Calculated properties

According to r2SCAN+rVV10, Ba4Bi2O (I4mm) has a m* of holes parallel to the (001) plane of 0.22 m_0 and a c-axis hole effective mass of 3.0 m_0.
According to r²SCAN, Gd2MoO6 (C2/c) has a c-axis hole effective mass of 0.94 m_0.